DFT results

Calculations on beta-Nb2C (P-31m) with MS2 yield a density of states within about 0.2 eV of the Fermi level of 0.419 states/eV per atom.
Calculations on ordered Ba₀.₂₅Ca₀.₇₅O (Cmmm) (under 3 GPa pressure) with HSE12s yield a calculated band gap of 4.53 eV.
Calculations on Sc6Ni2Ru3 (Immm) with SevenNet-l3i5 (machine-learned potential) yield a formation energy of -0.51 eV per atom.
With HSE06, we obtain for ordered Hf₁.₅Zr₀.₅O (C2/m) a density of states within about 0.4 eV of the Fermi level of 0.252 states/eV per atom.
Calculations on CoNi2In (P4/mmm) with LDA yield a density of states within about 0.2 eV of the Fermi level of 1.251 states/eV per atom, a mean Fermi velocity of 1.947 10⁵ m/s, a spin polarisation near the Fermi level of -59.06 % and a largest spin moment on one atom of 1.557 μB.
Calculations on InGaAlS₃ (Cm) with HSE06+D3(BJ) yield a calculated band gap of 2.39 eV.
With HSE06, we obtain for In₂Ge₂O₇ (C2/m) (under 9 GPa pressure) a calculated smallest direct gap of 4.355 eV and a hole mass (harmonic mean over directions) of 1.732 m_e. Experiment gives In2Ge2O7 (C2/m) at ambient pressure a band gap of 4.43 eV.
With EAM (force field), we obtain for Fe₃Pd₃Pt₂Ni₂ (Pm) a bulk modulus of 170 GPa.
With LDA+U, we obtain for C₂ZnN₂Se₂ (C2/m) (under 0.5 GPa pressure) a volume of 16.9 Å³ per atom.
Calculations on Ba₂Sr₂Zn (I4/mmm) (+2.25% uniaxial strain parallel to [100]) with r2SCAN yield a volume of 49.3 Å³ per atom.
Calculations on dry ice (CO₂) (+1.5% uniaxial strain parallel to [110]) with DSH yield a calculated smallest direct gap of 12.32 eV.
With B3LYP, we obtain for Cs₂La₂TeSe₃ (P3m1) a calculated band gap of 2.90 eV.